{"formula": "nitrogen substituting for oxygen in amorphous Ga₂O₃", "case": "O site, d(Ga–O) = 1.82, 1.84, 1.89 Å in the defect-free cell, E_F = E_CBM, chemical potentials from ½N₂ and ½O₂", "xc": "DD-PBE0", "remark": "a learned potential made the glass; not checked against measurements, and a related check on crystals missed; a single hole may be bound too weakly; one site in one model", "E_form, charge state 0 [eV]": 4.72}
{"formula": "F on O's site in amorphous In-Ga-Zn oxide (In:Ga:Zn = 1:4:1)", "case": "mean over sites, Fermi level at the conduction band minimum, against ½F2 and ½O2", "xc": "DFT-HSE06", "remark": "a learned potential made the glass; not checked against measurements", "E_form, charge state +1 [eV]": -0.39}